Calculated properties

cubic perovskite PbTiO₃ | BLYP | E_form: -2.47 eV atom⁻¹ [measured: PbTiO3 (P4mm): formation enthalpy -1195 kJ/mol (298 K)]
CsRbPb2I6 in P4/mmm, at 6 GPa | RPBE | computed Eg (direct): 0.574 eV
monoclinic MgCdZnO₃ in P2₁, monoclinic, (001) biaxial strain, ε = +3% | DFT (PBEsol) (remark: doubtful: it relaxed to a cell whose proportions differ from the given one's by over 8%) | CBM effective mass: 0.20 m0
monoclinic KNiV₂O₇ in P2/c, monoclinic | DFT (r2SCAN) | maximum local spin moment: 0.930 μ_B